Simulation summary

At the DFT-r2SCAN level, an O atom (bonded to 2 Ga and 1 Zn; 2.49 Å from the defect) at interstitial H (charge -1; as a hydroxyl; nearest metals Ga at 2.4 Å, Zn at 2.6 Å, Zn at 2.7 Å, Zn at 3.1 Å and Ga at 3.2 Å) in a-Ga-Zn-O (cation ratio Ga:Zn = 2:1) (remark: such values missed their lab check; a learned potential made the glass; metals trap two of the electrons; the sign means little, as η is near 1) shows an oxygen-17 quadrupolar coupling C_Q of 5.12 MHz and an asymmetry parameter of the nuclear quadrupole interaction of 0.91.
At the HSE06 on r2SCAN geometries level, an O atom (bonded to 1 In, 2 Ga and 1 Zn; 2.73 Å from the defect) at an O vacancy holding two H (charge +2; as one H on metal and a hydroxyl; the missing O was bonded to 1 In and 2 Ga; nearest metals Ga at 1.9 Å, In at 1.9 Å, Ga at 3.1 Å, Ga at 3.2 Å and Ga at 3.6 Å) in amorphous In-Ga-Zn oxide (In:Ga:Zn = 2:3:1) (remark: such values missed their lab check; a learned potential made the glass; includes a lasting rearrangement of the glass) shows an oxygen-17 quadrupolar coupling C_Q of 2.72 MHz.
At the HSE06 on r2SCAN geometries level, an O atom (bonded to 3 In and 1 Ga at 1.87 to 2.28 Å) in a-In-Ga-O (cation ratio In:Ga = 1:2) (melt-quench model no. 5, without defects) (remark: such values missed their lab check; a learned potential made the glass) shows an oxygen-17 quadrupolar coupling C_Q of 2.79 MHz.
According to DFT-r2SCAN, an O atom (bonded to 2 In and 2 Ga at 1.95 to 2.32 Å) in amorphous In-Ga oxide (In:Ga = 2:1) (defect-free, quenched sample 7) (remark: such values missed their lab check; a learned potential made the glass) has an oxygen-17 quadrupolar coupling C_Q of 3.11 MHz and an asymmetry parameter of the nuclear quadrupole interaction of 0.24.
According to HSE06 on r2SCAN geometries, an O atom (bonded to 3 Ga; 3.20 Å from the defect) at interstitial H (charge +1; as a hydroxyl; nearest metals Ga at 2.5 Å, Ga at 2.6 Å, Ga at 2.6 Å, Ga at 2.7 Å and Ga at 3.3 Å) in a-Ga-Zn-O (cation ratio Ga:Zn = 5:1) (remark: such values missed their lab check; a learned potential made the glass; includes a lasting rearrangement of the glass) has an oxygen-17 quadrupolar coupling C_Q of 6.44 MHz.
According to HSE06 on r2SCAN geometries, an O atom (bonded to 1 In and 2 Zn; to 2 In and 2 Zn without the defect; 1.70 Å from the defect) at interstitial H (charge +1; as a hydroxyl; nearest metals Zn at 2.4 Å, In at 2.5 Å, Zn at 2.5 Å, In at 2.6 Å and Zn at 2.7 Å) in a-InGaZnO (In:Ga:Zn = 1:1:4) (remark: such values missed their lab check; a learned potential made the glass; includes a lasting rearrangement of the glass) has an oxygen-17 quadrupolar coupling C_Q of 3.11 MHz.
According to HSE06 on r2SCAN geometries, an O atom (bonded to 3 Ga; 3.69 Å from the defect) at interstitial H (charge +1; as a hydroxyl; nearest metals Ga at 2.4 Å, Ga at 2.5 Å, Ga at 2.5 Å, Ga at 2.6 Å and Ga at 3.0 Å) in amorphous Ga2O3 (remark: such values missed their lab check; a learned potential made the glass) has an oxygen-17 quadrupolar coupling C_Q of 6.02 MHz.
At the HSE06 on r2SCAN geometries level, an O atom (bonded to 1 In and 3 Zn; 3.49 Å from the defect) at interstitial H (charge +1; as a hydroxyl; nearest metals In at 2.5 Å, Zn at 2.6 Å, In at 2.6 Å, Zn at 2.7 Å and Zn at 2.8 Å) in a-InGaZnO (In:Ga:Zn = 2:1:3) (remark: such values missed their lab check; a learned potential made the glass) shows an oxygen-17 quadrupolar coupling C_Q of 2.32 MHz.
According to LAK on r2SCAN geometries, an O atom (bonded to 1 In and 3 Zn; 3.48 Å from the defect) at an O vacancy (charge 0; the missing O was bonded to 1 In and 2 Zn; nearest metals Zn at 1.7 Å, In at 1.8 Å, Zn at 2.4 Å, In at 3.5 Å and In at 3.5 Å) in a-In-Zn-O (cation ratio In:Zn = 2:1) (remark: such values missed their lab check; a learned potential made the glass; includes a lasting rearrangement of the glass) has an oxygen-17 quadrupolar coupling C_Q of -3.32 MHz.
According to HSE06 on r2SCAN geometries, an O atom (bonded to 2 Ga and 1 Zn at 1.84 to 1.98 Å) in amorphous Ga-Zn oxide (Ga:Zn = 1:1) (defect-free, quenched sample 7) (remark: such values missed their lab check; a learned potential made the glass) has an oxygen-17 quadrupolar coupling C_Q of 5.05 MHz.
At the HSE06 on r2SCAN geometries level, an O atom (bonded to 3 In and 1 Ga at 1.94 to 2.26 Å) in a-InGaZnO (In:Ga:Zn = 3:1:1) (melt-quench model no. 5, without defects) (remark: such values missed their lab check; a learned potential made the glass) shows an oxygen-17 quadrupolar coupling C_Q of 2.47 MHz.
At the LAK on r2SCAN geometries level, an O atom (bonded to 2 In and 2 Zn; to 2 In and 3 Zn without the defect; 3.31 Å from the defect) at an O vacancy with one H 2.4 Å away (charge -1; as H on metal; the missing O was bonded to 2 In and 2 Zn; the metals nearest to the vacant site are In at 1.8 Å, Zn at 2.2 Å, In at 2.4 Å, Zn at 2.4 Å and Zn at 3.5 Å) in a-In-Zn-O (cation ratio In:Zn = 1:2) (remark: such values missed their lab check; a learned potential made the glass; it may ionize in a larger cell; metals trap two of the electrons, and in HSE06 such forms are almost never as stable as charge +1) shows an oxygen-17 quadrupolar coupling C_Q of 2.84 MHz.
At the LAK on r2SCAN geometries level, an O atom (bonded to 2 In and 2 Zn; 3.82 Å from the defect) at interstitial H (charge +1; as a hydroxyl; nearest metals Ga at 2.4 Å, Ga at 2.5 Å, Ga at 2.5 Å, Zn at 2.6 Å and In at 3.1 Å) in a-InGaZnO (In:Ga:Zn = 1:3:2) (remark: such values missed their lab check; a learned potential made the glass) shows an oxygen-17 quadrupolar coupling C_Q of -1.99 MHz.
At the DFT-r2SCAN level, an O atom (bonded to 4 In; 3.61 Å from the defect) at interstitial H (charge -1; as a hydroxyl; nearest metals In at 2.4 Å, In at 2.7 Å, In at 2.8 Å, In at 2.8 Å and Zn at 3.2 Å) in a-In-Zn-O (cation ratio In:Zn = 5:1) (remark: such values missed their lab check; a learned potential made the glass; it may ionize in a larger cell; metals trap two of the electrons, and in HSE06 such forms are almost never as stable as charge +1; includes a lasting rearrangement of the glass) shows an oxygen-17 quadrupolar coupling C_Q of -3.64 MHz and an asymmetry parameter of the nuclear quadrupole interaction of 0.60.
According to HSE06 on r2SCAN geometries, an O atom (bonded to 2 Ga and 2 Zn; 3.04 Å from the defect) at interstitial H (charge +1; as a hydroxyl; nearest metals Zn at 2.4 Å, Ga at 2.7 Å, Zn at 2.8 Å, Ga at 2.8 Å and Zn at 2.9 Å) in amorphous InGaZnO₄ with a low mass density of 5.53 g cm⁻³ (remark: such values missed their lab check; a learned potential made the glass) has an oxygen-17 quadrupolar coupling C_Q of -4.26 MHz.
At the LAK on r2SCAN geometries level, an O atom (neighbours Zn at 1.86 Å (which has 3 O), Zn at 1.99 Å (4 O), Zn at 2.05 Å (4 O), Zn at 2.08 Å (5 O); 4.0 Å from the defect) at interstitial H (charge -1; as H on metal; nearest metals Zn at 1.6 Å, Zn at 1.7 Å, Zn at 3.1 Å, Zn at 3.5 Å and Ga at 3.5 Å) in a-Ga-Zn-O (cation ratio Ga:Zn = 1:5) (remark: such values missed their lab check; a learned potential made the glass; usually not the lowest form at this charge; includes a lasting rearrangement of the glass) shows an oxygen-17 quadrupolar coupling C_Q of -2.64 MHz and an asymmetry parameter of the nuclear quadrupole interaction of 0.62.
According to HSE06 on r2SCAN geometries, an O atom (bonded to 3 Ga at 1.84 to 2.02 Å) in a-InGaZnO (In:Ga:Zn = 1:4:1) (melt-quench model no. 3, without defects) (remark: such values missed their lab check; a learned potential made the glass) has an oxygen-17 quadrupolar coupling C_Q of 6.42 MHz.
According to LAK on r2SCAN geometries, an O atom (bonded to 1 In, 1 Ga and 2 Zn; 2.72 Å from the defect) at an O vacancy holding one H (charge -1; as H on metal; the missing O was bonded to 2 In and 1 Ga; nearest metals Ga at 1.6 Å, In at 1.6 Å, In at 2.8 Å, Ga at 3.2 Å and Zn at 3.5 Å) in a-InGaZnO (In:Ga:Zn = 2:1:2) (remark: such values missed their lab check; a learned potential made the glass; it may ionize in a larger cell; metals trap two of the electrons, and in HSE06 such forms are almost never as stable as charge +1) has an oxygen-17 quadrupolar coupling C_Q of -1.72 MHz.
According to DFT-r2SCAN, an O atom (bonded to 3 In and 1 Zn at 1.96 to 2.22 Å) in a-InGaZnO (In:Ga:Zn = 3:2:1) (melt-quench model no. 5, without defects) (remark: such values missed their lab check; a learned potential made the glass) has an oxygen-17 quadrupolar coupling C_Q of 1.82 MHz and an asymmetry parameter of the nuclear quadrupole interaction of 0.17.
At the DFT-r2SCAN level, an O atom (bonded to 4 In; 2.94 Å from the defect) at interstitial H (charge -1; as a hydroxyl; nearest metals In at 2.6 Å, In at 2.7 Å, In at 2.9 Å, In at 3.2 Å and In at 3.2 Å) in amorphous In₂O₃ (a-In₂O₃) (remark: such values missed their lab check; a learned potential made the glass; metals trap two of the electrons, and in HSE06 such forms are almost never as stable as charge +1; includes a lasting rearrangement of the glass) shows an oxygen-17 quadrupolar coupling C_Q of 2.57 MHz and an asymmetry parameter of the nuclear quadrupole interaction of 0.42.
According to LAK on r2SCAN geometries, an O atom (bonded to 3 In and 1 Zn; 3.33 Å from the defect) at an O vacancy holding two H (charge +2; as one H on metal and a hydroxyl; the missing O was bonded to 3 In; nearest metals In at 2.1 Å, In at 2.1 Å, In at 2.2 Å, In at 3.0 Å and In at 3.5 Å) in a-InGaZnO (In:Ga:Zn = 4:1:1) (remark: such values missed their lab check; a learned potential made the glass; the structure isn't a minimum in HSE06) has an oxygen-17 quadrupolar coupling C_Q of -2.84 MHz.
At the DFT-r2SCAN level, an O atom (bonded to 4 In; 3.34 Å from the defect) at an O vacancy (charge 0; the missing O was bonded to 2 In, 1 Ga and 1 Zn; nearest metals In at 1.4 Å, Ga at 1.7 Å, In at 2.5 Å, Zn at 2.6 Å and In at 3.5 Å) in a-InGaZnO (In:Ga:Zn = 10:1:1) (remark: such values missed their lab check; a learned potential made the glass) shows an oxygen-17 quadrupolar coupling C_Q of -2.75 MHz and an asymmetry parameter of the nuclear quadrupole interaction of 0.44.
At the DFT-r2SCAN level, an O atom (neighbours Ga at 1.94 Å (which has 3 O), In at 2.13 Å (5 O), In at 2.17 Å (6 O); 2.64 Å from the defect) at an O vacancy holding one H (charge -1; as H on metal; the missing O was bonded to 2 In and 2 Ga; nearest metals Ga at 1.9 Å, In at 2.1 Å, In at 2.2 Å, Ga at 2.3 Å and Ga at 3.6 Å) in a-In-Ga-O (cation ratio In:Ga = 1:1) (remark: such values missed their lab check; a learned potential made the glass; metals trap two of the electrons, and in HSE06 such forms are almost never as stable as charge +1) shows an oxygen-17 quadrupolar coupling C_Q of 5.16 MHz and an asymmetry parameter of the nuclear quadrupole interaction of 0.21.
At the HSE06 on r2SCAN geometries level, an O atom (bonded to 1 In and 3 Zn; 3.32 Å from the defect) at an O vacancy holding two H (charge +2; as one H on metal and a hydroxyl; the missing O was bonded to 4 Zn; nearest metals Zn at 1.7 Å, Zn at 2.0 Å, Zn at 2.2 Å, Zn at 2.6 Å and In at 3.1 Å) in amorphous In-Zn oxide (In:Zn = 1:5) (remark: such values missed their lab check; a learned potential made the glass; includes a lasting rearrangement of the glass) shows an oxygen-17 quadrupolar coupling C_Q of -2.83 MHz.